formula	space group	theory	result
CdBe3Se4	I-42m	r2SCAN+rVV10	enthalpy of formation -0.84 eV/atom
Ag7MgBeAl7Te16	P2	HSEsol	enthalpy of formation -0.48 eV/atom
tetragonal Zr3Si3TeSe2	P4/nmm, No. 129	r2SCAN+rVV10	ρ 5.99 g cm⁻³; energy relative to competing phases -3 meV/atom; energy of cohesion 5.59 eV/atom; N(E_F) 0.15 per eV per atom
tetragonal Ti4W8Au3	I4/mmm, No. 139	PBEsol	cell volume per atom 15.8 A^3/atom